Computed values

RuSi in Pm-3m, cubic, interstitial B diffusion by PBEsol on rescaled r2SCAN geometries (remark: not checked against measurements) → migration energy for three-dimensional diffusion excluding zero-point energy 1.62 eV, E_m for 3D diffusion (incl. r2SCAN ZPE) 1.58 eV